Calculated properties

[r²SCAN+rVV10] bare TiN(100), surface Ti atom (bonded to 5 N, and to Si of the adsorbate; level with the adsorbate-free surface's top heavy atom) beside the adsorbed product of the step SiMe2(NMe2)2 → SiMe2(NMe2)* + NMe2*, coverage 0.86 per nm² (remark: the product may have lower forms): minimum bond distance r_min(Ti–N) = 2.10 angstrom, longest Ti–N bond length = 2.16 angstrom, distance from surface Ti to the bonded Si atom of the adsorbate = 2.61 angstrom